rev-vdW-DF2 predicts that the band of the antisymmetric deformation of CH3 bonded to Si (6 modes per cell) at the reacting site before the step O-SiMe3* + SiH2Cl2 → O-SiH2Cl* + SiMe3Cl (earlier: SiMe3(NMe2) binds at O-H and loses NMe2 as HNMe2) on SiO₂(101) (α-cristobalite, 4.9 single silanols/nm²) (lateral cell size 1.6 nm²) (remark: not checked against measurements) has an IR intensity per cell with the field normal to the surface of 8.1 km/mol.
ωB97M-V/C-PCM//B3LYP-D4 predicts that the oxidation of the Ge–Si bond in SiGe (modeled by the cluster GeH(SiH₃)(OH)-SiH₃) by H₂O₂ combined with HF in aqueous solution (cluster + 3 explicit waters, 1 mol dm⁻³ etchant as a preassociated complex, competing non-lowest path, multistep oxidation) (remark: this method missed its lab check; ωB97M-V's barriers for Ge and SiGe are far above those from measured etch rates) has an activation free energy at 25 °C (largest rise from the reactants or any earlier minimum) of 77.1 kJ mol⁻¹.
BEEF-vdW on rev-vdW-DF2 geometries predicts that an ordered monolayer of the phosphonic acid C11H25O4P (R-PO(OH)2 → RPO3H* + ½ H2, R = 11-hydroxyundecyl) on bare Ir(111) (3.93 molecules per nm², 1 per cell) (remark: not checked against measurements; a thicker slab probably binds a little more strongly) has an average reaction energy per adsorbate (uncoated surface and gas as reference, negative = favourable) of -1.57 eV.
HSE06 predicts that Cr on Mg's site in MgO (space group Fm-3m) (net spin 3 μB at charge +1 and 4 μB at charge 0) (remark: from an extrapolated curve; such barriers missed their lab check, and real ones can be far lower) has a classical e⁻ capture barrier (CCD curve crossing, q_initial = +1) of 0.02 eV.
r²SCAN-D4/SMD//B3LYP-D4 gives the aqueous cleavage of the Si-O bond of SiF3-OSi(OH)3 (a cluster model of SiO2) by H3PO4 (2 further explicit waters, etchant at 1 mol/L, associative path) (remark: this method missed its lab check) a G(INT3, adduct) − G(separated reactants) at 25 °C of 30.7 kJ mol⁻¹ and a ΔG of the product complex vs. separated reactants (25 °C) of 20.5 kJ mol⁻¹.
harmonic transition-state theory on RPBE//rev-vdW-DF2 predicts that dissociation of adsorbed Si₂H₆ into SiH₃SiH₂* and H* on Si-terminated Mo₃Si(110) bearing 3.7 N(CH₃)₂ per nm² (simulation cell of 1.35 nm² in the surface plane) (remark: the saddle has no imaginary mode on a rigid slab; the layer rearranges into a higher form than its reference, and a lower one may exist; the search may have missed a lower arrangement of the layer) has a log10 of the reactive sticking coefficient at 300 °C, neglecting site blocking by the layer of -3.7.
r²SCAN + harmonic transition-state theory gives Clᵢ migration in tetragonal Ti₂N (space group P4₂/mnm) (Cl on the N site with that atom kicked out in the ground state, along the fastest diffusion direction, [001], HCl and H₂ at 1 bar each, assuming a dilute solution and no compound formation) (remark: not checked against measurements; the lowest interstitial has a host atom off its site, which may take a high barrier to reach; in the undisturbed crystal it would dissolve less, bind to vacancies more strongly and perhaps move faster; one saddle of the network is mostly a move of host atoms, with an assumed prefactor; reaching this path from the most stable site may cost more) a common logarithm of the permeability coefficient in atoms per metre per second at 100 °C of -21.6, a common logarithm of the permeability coefficient in atoms per metre per second at 400 °C of -4.6 and a common logarithm of the permeability coefficient in atoms per metre per second at 800 °C of 3.4.
r²SCAN with semicore states predicts that a Ga atom (bonded to 5 O at 1.87 to 2.30 Å) in a-Ga-Zn-O (cation ratio Ga:Zn = 1:5) (no defects, quench #7) (remark: such values missed their lab check; a learned potential made the glass; the sign means little, as η is near 1) has a ⁷¹Ga NMR quadrupolar coupling parameter C_Q of -16.1 MHz.
HSE06 gives nitrogen on the oxygen site with added hydrogen near the interface of a-Al₂O₃ on a-InGaZn₄O₇ (6.4 Å into the a-InGaZn₄O₇ from interface 1) (remark: one site in one model; a nearby site is lower; a lower state of another sort isn't counted; includes a wider rearrangement of the stack; not checked against measurements) a dissociation energy for release of a free H atom, defect charge q = +5 in both initial and final states of 3.62 eV and a dissociation energy for release of a free H atom, EF at midgap of a-InGaZn₄O₇ of 3.63 eV.
HSE06 predicts that the complex formed by substitutional antimony and substitutional antimony in diamond cubic Si (M_tot = 0 μ_B at q = +2, M_tot = 1 μ_B at q = +1) (remark: the pair isn't bound at some charges; depends on the cell's size) has a (2+/1+) CTL above the VBM of 0.89 eV and a (2+/1+) CTL below the CBM of 0.24 eV.
harmonic transition-state theory on RPBE//rev-vdW-DF2 gives the reaction NiCp(NO)* → Ni(cyclo[CCHCHCHCH])(NO)* + H* on Al-terminated NiAl(100) (remark: an adsorbate's ring lies on the surface, and has nearly left its metal; it probably has a faster way to split) a log10 k_fwd (s⁻¹) at 200 °C of 2.5, a log10 k_fwd (s⁻¹) at 300 °C of 4.4, a log10 k_fwd (s⁻¹) at 400 °C of 5.8 and a log10 kb (s⁻¹ per site, unit coverages) at 300 °C of 0.3.
r2SCAN predicts that an O atom (bonded to 4 In; 2.55 Å from the defect) at an O vacancy (charge +2; the missing O was bonded to 2 In, 1 Ga and 1 Zn; nearest metals In at 1.9 Å, Ga at 2.0 Å, In at 2.6 Å, In at 2.9 Å and Zn at 3.2 Å) in amorphous In-Ga-Zn oxide (In:Ga:Zn = 3:1:2) (remark: such values missed their lab check; a learned potential made the glass; includes a lasting rearrangement of the glass; the sign means little, as η is near 1) has a ¹⁷O C_Q of -2.68 MHz and an electric field gradient asymmetry parameter of 0.96.
binary-encounter-Bethe (BEB) theory on G0W0 levels//ωB97X-D3(BJ) predicts that gaseous RuCp(allyl) (name: (allyl)(cyclopentadienyl)ruthenium) (remark: not checked against measurements) has a peak electron-impact total ionization cross section (TICS) of 28.6 Å² and an incident electron energy at maximum ionization cross section of 70 eV.
r2SCAN gives the complex formed by substitutional phosphorus and substitutional sulfur in diamond-cubic Ge (space group Fd3̄m) (at the experimental lattice parameters, charge state +1, C_3v symmetry) a mean P–Ge distance over 3 neighbors of the defect P atom in a 64-site cell with one k-point of 2.346 Å, a mean S–Ge distance over 3 neighbors of the defect S atom in a 64-site cell with one k-point of 2.381 Å and a net spin magnetic moment of 0 μ_B.
r2SCAN gives substitutional gold on the yttrium site in Al₅Y₃O₁₂ garnet a nearest-neighbour Au–O distance, charge state +1 of 2.09 Å, an off-centre displacement of the Au atom at charge +1 of 0.03 Å, a nearest-neighbour Au–O distance, charge state -1 of 2.24 Å, an off-centre displacement of the Au atom at charge -1 of 0.10 Å, a nearest-neighbour Au–O distance, charge state -2 of 2.48 Å and an off-centre displacement of the Au atom at charge -2 of 0.02 Å.
HISS gives H_i defect in amorphous In-Sn-Zn oxide, cation ratio In:Sn:Zn = 4:1:1 (number of atoms: 150, sample index: 4, Fermi level: CBM, reference: ½H₂) (remark: a learned potential made the glass; the activation energy is too high, to judge by measurements on In-Ga-Zn oxides) an E_form,min + E_mig (long-range), charge +1 of 0.12 eV.
RPBE//r²SCAN+rVV10 predicts that the etch step (*Si)2SiCl2 + HCl(g) → (*Si)SiCl3 + *SiH (HCl breaking the Si-Si back bond; once the site has reacted with 1 Cl2) on (100) surface of Si₀.₅Ge₀.₅ in the 2×1 reconstruction with one Cl at each end of every dimer (reacting Si initially bonded to two Cl (2.04, 2.06 Å) and two Si (2.33, 2.33 Å), breaking the 2.33 Å bond, cell area 1.22 nm²) (remark: not checked against measurements; includes the strain of a crowded layer; one random arrangement of the alloy) has a reactant adsorption energy (negative if bound) of 0.08 eV, a reaction energy from separated reactants to product of 0.22 eV and a reaction energy E_rxn of product formation at the best site located, referenced to infinitely separated reactants of -0.14 eV.
r²SCAN+rVV10 predicts that Ru on Pb's site in rock-salt PbSe (space group Fm-3m) has a nearest-neighbour Ru–Se distance, charge state 0 of 2.55 Å and an off-centre displacement of the Ru atom at charge 0 of 0.02 Å.
optB88-vdW//rev-vdW-DF2 gives the reaction Rh(EtCp)(cod)* + O* → Rh(EtCp)* + cyclo[CH(O)CH2CH2CHCHCH2CH2CH]* on Rh(100) (cod: 1,5-cyclooctadiene) (remark: the same calculation in rev-vdW-DF2 missed its lab check; an adsorbed state has a lower form, perhaps behind a barrier; only an estimate, as no saddle converged) a barrier height from the separately adsorbed reactants of 3.52 eV.
harmonic transition-state theory on RPBE//rev-vdW-DF2 predicts that the reaction cyclo[CH2CH2CH2CH2CH2]* → cyclo[CH2CH2CH2CH2CH]* + H* on Si/Ti-terminated Ti5Si3(0001) (remark: the program warned about an electronic state; the reactant is unbound in this method, so this means little) has a log10 k_fwd (s⁻¹) at 200 °C of 11.1, a log10 k_fwd (s⁻¹) at 300 °C of 11.4 and a log10 k_fwd (s⁻¹) at 400 °C of 11.7.
HSE06 predicts that the oxygen vacancy near the interface between Al₂O₃ and Ga-terminated GaAs(001) (4.7 Å into the amorphous Al2O3 from interface 2, the lower cation-terminated (001) face of GaAs against Al2O3, at a site bonded to 4 Al) (remark: one site in one model; one charge is only metastable; includes a wider rearrangement of the stack; not converged with the cell's size; a lower structure may be missing; this method missed its lab check; includes rebonding) has a vertical CTL from q = +1 to q = +2 with respect to the GaAs VBM of -0.04 eV, a reorganisation energy released in charge state +2 after vertical charge transition from +1 of 1.60 eV and a ΔQ (+2/+1) of 16.2 amu^½ Å.
HSE06 gives the complex formed by substitutional silicon on the boron site and substitutional silicon on the boron site in cubic BN (ground-state configuration in each charge state) (remark: the pair may not be bound; not checked against measurements) an ε(+2/+1) − E_VBM at ΔV/V = -1.5% (hydrostatic) of 4.036 eV, an ε(+2/+1) − E_VBM at ΔV/V = +1.5% (hydrostatic) of 4.046 eV, a charge transition level ε(+2/+1) relative to the VBM at -2% biaxial strain in the (001) plane, most favorable defect orientation of 3.855 eV, a charge transition level ε(+2/+1) relative to the VBM at +2% biaxial strain in the (001) plane, most favorable defect orientation of 3.840 eV, a CTL (+2/+1) from the valence band edge at -1% strain, [110] uniaxial loading, most favourable orientation of 3.916 eV and a CTL (+2/+1) from the valence band edge at +1% strain, [110] uniaxial loading, most favourable orientation of 3.962 eV.
optB86b-vdW on r²SCAN geometries predicts that substitutional bismuth on the nitrogen site in trigonal Nb₂N (space group P3̄1m) (most favorable crystallographically distinct site, rich conditions limited only by the pure elements or spontaneous vacancies, no other intermetallics or compounds included) (remark: not checked against measurements) has a dissolution energy of Bi from bulk Bi (Nb-rich) of 7.51 eV and a dissolution energy of Bi from bulk Bi (N-rich) of 10.66 eV.
r²SCAN-D4/SMD//B3LYP-D4 with 12 explicit outer waters gives [Fe(H₂O)₆]³⁺(aq) + C₇H₄O₃²⁻(aq) ⇌ [Fe(C₇H₄O₃)(H₂O)₄]⁺(aq) + 2 H₂O (ligand, in any protonation state: salicylate) (remark: the same calculation in ωB97M-V/SMD missed its lab check; the method's mean absolute error on like measurements is 2.9 log units) a binding constant expressed as log10 K at 25 °C of 19.1.
r²SCAN with a full core hole predicts that an O atom (neighbours Zn at 1.87 Å (which has 3 O), Zn at 1.94 Å (4 O), Zn at 2.03 Å (4 O), Zn at 2.14 Å (4 O); 2.28 Å from the defect) at an O vacancy (charge +2; the missing O was bonded to 1 In and 2 Zn; nearest metals Zn at 2.1 Å, Zn at 2.1 Å, In at 2.5 Å, In at 3.4 Å and Zn at 3.5 Å) in a-In-Zn-O (cation ratio In:Zn = 1:1) (broadened by 1 eV, energy scale aligned to the experimental peak of ZnO) (remark: not checked against measurements; a learned potential made the glass) has an oxygen K-edge photoabsorption cross section at peak 1 of 4 of 0.81 Mb, an oxygen K-edge photoabsorption cross section at peak 2 of 4 of 1.12 Mb, a maximum cross-section of the 3rd of 4 peaks in the O K-edge absorption spectrum of 0.50 Mb and an O K-edge NEXAFS peak height (absolute cross section, 4th of 4 peaks) of 0.49 Mb.
LAK on r²SCAN geometries predicts that an O atom (bonded to 2 In and 1 Ga; 2.13 Å from the defect) at an O vacancy with one H 4.3 Å away (charge +1; as H on metal; the missing O was bonded to 1 In and 2 Ga; the metals nearest to the vacant site are Ga at 1.9 Å, In at 2.0 Å, Ga at 2.3 Å, In at 2.9 Å and Ga at 3.5 Å) in a-In-Ga-O (cation ratio In:Ga = 1:2) (remark: such values missed their lab check; a learned potential made the glass) has a ¹⁷O C_Q of 3.67 MHz.
harmonic transition-state theory on RPBE//rev-vdW-DF2 gives Nb(CH₃)₃Cl₂* → Nb(CH₃)₃Cl* + Cl* on Si-terminated NbSi₂(101̄2) with 13.7 Si/nm² preadsorbed (simulation cell of 1.53 nm² in the surface plane) (remark: the layer has a lower arrangement that the search missed; the barrier may be too high, as the path starts above the reactants' lowest state; may be too fast, as any rise to the separated fragments isn't counted) a common logarithm of the reaction probability per molecule striking the surface from the gas at 300 °C of -18.8.
r²SCAN+rVV10 with HSE06 band edges predicts that interstitial palladium in triclinic Ge₄SeS₃ (space group P1̄) (ordered phase of the alloy) (remark: a lower state may be missing; a further charge may be stable) has a minimum stable charge state of 0.00 e.
rev-vdW-DF2 gives I-precovered Mo(110) (6.2 I per nm²) with adsorbed HCHO (simulation cell of 1.12 nm² in the surface plane) (remark: this method missed its lab check on clean surfaces) a binding energy to the surface (negative if bound) of -1.42 eV and an adsorption energy relative to that on the clean surface (positive = destabilized) of 0.97 eV.
LDA on r²SCAN+rVV10 geometries predicts that a short-circuited Ir(111)/Hf₀.₅Zr₀.₅O₂(111)/Ir(111) capacitor with the film in the ferroelectric Pca2_1 phase (6 cation planes thick, ordered alloy, fcc Ir strained to fit the film, abrupt single-domain model, polarization counted from cubic fluorite, with 1/2 F added for each outermost cation at its top interface) (remark: not checked against measurements; such voltages were far off in lab checks, mostly with the wrong sign) has a built-in bias from the top-minus-bottom electron barrier difference at zero electric displacement of 0.12 V.
r²SCAN with half a core hole gives the mean spectrum of 8 random O atoms in a-Ga-Zn-O (cation ratio Ga:Zn = 2:1) (defect-free, melt-quenched sample 5, broadened by 1 eV, energy scale aligned to the experimental peak of ZnO) (remark: such values missed their lab check; a learned potential made the glass) an O K-edge absorption onset at a cross section of 0.25 Mb of 532.77 eV, an O K-edge XAS centroid (528–548 eV) of 539.15 eV and a photon energy at the only peak of the oxygen K-edge X-ray absorption spectrum of 537.7 eV.
PBEsol predicts that polar o-ZrO₂ with 6.25% of the cations replaced by Ca and 3.12% of the O sites left vacant as compensation ((111) film, 0% biaxial strain, Zr₃₀Ca₂O₆₂ SQS cell, single domain, axis 1 = long axis, axis 3 ∥ P (fluorite reference)) (remark: not checked against measurements; the polar phase is strongly distorted) has an effective piezoelectric coefficient d33,f of a clamped film along the film normal of 2.48 pm/V.